amorphous Ga-Zn oxide (Ga:Zn = 1:5), Zn atom (bonded to 4 O; 2.76 Å from the defect) at an O vacancy holding one H (charge -1; as H on metal; the missing O was bonded to 1 Ga and 3 Zn; nearest metals Ga at 1.7 Å, Zn at 1.8 Å, Zn at 2.3 Å, Zn at 2.6 Å and Zn at 3.1 Å)
functional: r2SCAN
remark: not checked against measurements; a learned potential made the glass; it may ionize in a larger cell; metals trap two of the electrons, and in HSE06 such forms are almost never as stable as charge +1; without the cell's charged background, about 0.2 eV higher per unit of positive charge; with the core hole its sign may differ
initial-state zinc 1s core-electron binding energy minus its mean value in the film without defects: -0.12 eV
Zn 1s binding energy shift without final-state effects, relative to the same atom in the absence of the defect: 0.04 eV